Computed values

We ran HSE06 ΔSCF on r2SCAN+rVV10 geometries on a C atom (in C10H25HfN2O; bonded to 3 H and N; C-N 1.45 Å) of the adsorbed product of the step O-Hf(NEtMe)3* + tBuOH → O-Hf(NEtMe)2(OtBu)* + HNEtMe (earlier: Hf(NEtMe)4 binds at O-H and loses NEtMe as HNEtMe) on α-cristobalite SiO2 (101) with silanol number αOH = 4.9 nm⁻² (single silanols) (adsorption density 0.61 nm⁻²) (remark: not checked against measurements; the product may have lower forms) and found that its C 1s CLS referenced to C bonded to 3 H and N in free Hf(NMeEt)4, average of 4 like atoms is 0.13 eV.